formula	symmetry	case	method	enthalpy of formation [eV atom⁻¹]	experimental value
GaNbO₂ (gallium niobium oxide)	P6̄m2, No. 187	-	r²SCAN	-2.0	-
CaPd₂O₂(SeO₄)	P1̄, No. 2	-	r²SCAN	-1.2	-
TiO₂(B)	C2/m, No. 12	nonmagnetic calculation	r²SCAN	-3.3	TiO2 (phase not stated): formation enthalpy = -218 kcal/mol (291 K, crystalline)
WFe₇C (tungsten iron carbide)	I4̄m2, No. 119	-	r²SCAN	0.2	-